Calculated properties

We ran r²SCAN+D3(BJ) on Bi2STeI2 [P3m1] and found that its conduction-band effective mass is 1.74 m0.
We ran DFT (PBEsol) on ordered ZnGe0.5Si0.5P2 [I-4] and found that its conduction-band effective mass is 0.48 m0.
We ran r2SCAN meta-GGA on Na2LaBiS4 [P2/m] (remark: doubtful) and found that its conduction-band effective mass is 0.41 m0.
We ran MS-PBEl on BeCdZn2Se4 [R3m] and found that its conduction-band effective mass is 0.13 m0.
We ran DFT (PBEsol) on NaZn2GaO4 [I-42m] and found that its conduction-band effective mass is 0.23 m0.
We ran r²SCAN+D3(BJ)-ATM on Zn2SnGe2O8 [C2/m] and found that its conduction-band effective mass is 0.27 m0.
We ran TASK on Pb4SSe2Te [Cmmm] and found that its conduction-band effective mass is 0.17 m0.
When InGa4P5 [R3m] is calculated with r2SCAN meta-GGA, the conduction-band effective mass is 0.21 m0.
We ran r2SCAN meta-GGA on Rb2MgSiS4 [I-42m] and found that its conduction-band effective mass is 0.32 m0.
We ran DFT (PBEsol) on ordered In0.5Al0.5P0.25Sb0.25As0.5 [Pm] and found that its conduction-band effective mass is 0.07 m0.
When Sr2AuN [R3m] is calculated with r2SCAN meta-GGA, the conduction-band effective mass is 0.25 m0.
We ran mTASK on ordered In0.25Al0.75As0.5Sb0.5 [R3m] and found that its conduction-band effective mass is 0.14 m0.